Computed values

Q: What does r²SCAN give for MgCu (space group Pm3̄m)?
A: The calculated energy gap is 0.00 eV.

Task: estimate the HSE result for CsBS₃O₁₁ (space group P2₁/c).
Answer: calculated energy gap 7.94 eV

Task: estimate the r²SCAN result for Yb₄Hf₃O₁₂ (space group P1̄).
Answer: calculated energy gap 0.90 eV

Task: estimate the HSE result for Sb₂O(SO₄)(TeO₃) (space group P1̄).
Answer: calculated energy gap 4.67 eV